* Mg3Y2Si3N8 (Pm), neutral Y interstitial, 32-atom cell: BEEF-vdW (remark: doubtful) total spin moment per cell 0.000 Bohr magnetons, maximum spin magnetic moment on a single atom 0.000 Bohr magnetons
* AgAsO3 (C2/m), (110) face, 16.3 Å slab: HSE06 (remark: doubtful: it includes the strain energy of another functional's geometry) surface energy per unit area 0.50 J/m2
* Ti4MoIr5 (P4/mmm), (110) surface, 8.1 Å film: LDA (remark: doubtful: it includes the strain energy of another functional's geometry) surface energy per unit area 3.16 J/m2
* Co5Rh3 (I-4m2): SOGGA magnetic moment 1.28 μB/atom
* AmI2 (americium(II) iodide) (P2_1/c), (001) face, 7.6 Å slab: r2SCAN+SOC (remark: doubtful: it includes the strain energy of another functional's geometry) surface energy per unit area 0.26 J/m2
* A15 IrV3, point defect Pb_Ir, dopant: Pb, 25%: r2SCAN lattice constant a 4.819 angstrom, mean dopant–neighbour distance over the 12 closest atoms 2.777 angstrom, ΔV/V (per-atom volumes) 3.976 %
* ZnSeF (C2), (100) surface, 6.8 Å film: r2SCAN surface energy per unit area 0.18 J/m2
* GaZr2 (P6_3/mmc): LDA electronic density of states near the Fermi level (within about 0.2 eV) 0.951 states/eV per atom
* IrKS2, (11-20)-oriented film, ~11 Å thick, indexed on the ordered crystal's axes, outermost K replaced by Cs: HSE06 calculated Eg (direct) 1.374 eV
* In2LaPd4, (101)-oriented film, ~9 Å thick, indexed on the ordered crystal's axes, outermost In replaced by Sn: r2SCAN calculated VBM–CBM gap 0.00 eV
* Al2GaN4Y (Pm), point defect Ge_Ga, 1 in every 4 substituted: HSE06 substitution energy 2.26 eV
* AgCs2NbSe4 (Fddd), point defect Sn_Nb, 1 in every 4 substituted: PBEsol substitution energy 2.71 eV
* GaRu3Sc4 (R-3m), (10-10) face, 5.2 Å slab: r2SCAN surface energy per unit area 2.00 J/m2
* FeGeMn (Pmmn), point defect Al_Fe, 1 in every 8 substituted: PET-OMat-S (machine-learned potential) substitution energy 0.24 eV
* AgBr6Ca2Na (R3), point defect Mg_Ca (site 1 of 2), 1 in every 6 substituted: r2SCAN substitution energy 1.99 eV
* Y4ScAg5 (P4/mmm), (110) surface, 5.0 Å film: PBEsol electron work function 3.30 eV
* LaAlGe2 (P-3m1): HSE06 incompressibility 71 GPa
* AgBr3ClRb2 (Amm2), point defect v_Ag^0, 28-atom supercell, referenced to the pure elements: HSE06 (remark: doubtful: it includes the strain energy of another functional's geometry) ΔEf 2.01 eV
* MgS4Y8 (I4/m), (101) face, 3.7 Å slab: LDA electronic density of states near the Fermi level (within about 0.2 eV) 1.452 states/eV per atom
* InSn2Te3 (P-3m1), (11-20) face, 6.6 Å slab: r2SCAN+SOC (remark: doubtful) electronic density of states near the Fermi level (within about 0.2 eV) 0.332 states/eV per atom
* Au2CaGaGe (P4/nmm), (100) face, 8.6 Å slab: HSE06 electron work function 3.90 eV
* GaPt4Sc5 (P4/mmm), (110) face, 9.3 Å slab: PBEsol electronic density of states near the Fermi level (within about 0.2 eV) 0.490 states/eV per atom
* CdNaP (F-43m): PBEsol volume 21.1 Å³/atom
* PdSnSe4 (C2/m), neutral Sn vacancy, 36-atom cell: TASK calculated width of the largest electronic gap close to EF 0.359 eV, calculated electronic gap between occupied and empty levels 0.359 eV
* AlIn3La4Se8 (Cm): HSE06 calculated VBM–CBM gap 0.47 eV
* Al6Sc2Y (P6/mmm), (10-10) face, 20.1 Å slab: SG4 electronic density of states near the Fermi level (within about 0.2 eV) 0.469 states/eV per atom
* B3Ru2 (P6_3/mmc), point defect Ga_B (3-fold site), dopant: Ga, 4.17%: r2SCAN lattice constant a 2.935 angstrom, c-axis length 12.87 angstrom, mean dopant–neighbour distance over the 3 closest atoms 2.048 angstrom, ΔV/V (per-atom volumes) 2.631 %
* GeS5Sc5 (C2/m), (010) face, 7.8 Å slab: HISS electron work function 3.42 eV
* scheelite gadolinium vanadate, (001) face, 11.3 Å slab: PBEsol surface energy per unit area 0.73 J/m2
* Ga4MnRu5 (P4/mmm), (101) face, 11.7 Å slab: r2SCAN+rVV10 (remark: doubtful) electronic density of states near the Fermi level (within about 0.2 eV) 0.643 states/eV per atom, spin polarisation of the electronic states near the Fermi level 20.11 %, maximum spin magnetic moment on a single atom 3.766 Bohr magnetons
* In3La9N2 (P-3m1), point defect C_i^0, simulation box of 28 atoms: HISS electronic density of states near the Fermi level (within about 0.4 eV) 0.440 states/eV per atom
* Ag4CuIn (Cm), point defect H_i^0, 36-atom supercell, referenced to the pure elements: PET-OMAD-S (machine-learned potential) ΔEf 0.30 eV